crystal	case	theory	remark	²H quadrupolar coupling constant (C_Q) [MHz]	quadrupolar asymmetry
reduced-density amorphous InGaZnO4 (ρ = 5.24 g cm⁻³)	H atom (neighbours Ga at 1.63 Å (which has 3 O), Zn at 1.73 Å (3 O); nearest O at 2.66 and 2.72 Å) at an O vacancy holding one H (charge +1; as H on metal; the missing O was bonded to 2 Ga and 1 Zn; nearest metals Ga at 1.7 Å, Zn at 1.8 Å, Ga at 2.8 Å, Zn at 3.4 Å and Ga at 3.7 Å)	HSE06 on r²SCAN geometries	such values missed their lab check, which had only other elements; a learned potential made the glass; the structure isn't a minimum in HSE06; includes a lasting rearrangement of the glass	0.097	0.08
In-Ga-Zn oxide (amorphous, 2:1:3 metal atomic ratio)	H atom (neighbours In at 1.88 Å (which has 5 O), In at 2.07 Å (5 O); nearest O at 2.62 and 2.75 Å) at an O vacancy holding two H (charge 0; as two H on metals; the missing O was bonded to 1 In and 2 Zn; nearest metals Zn at 2.2 Å, In at 2.2 Å, Zn at 2.4 Å, In at 2.9 Å and Zn at 3.2 Å)	LAK on r²SCAN geometries	such values missed their lab check, which had only other elements; a learned potential made the glass	0.034	0.83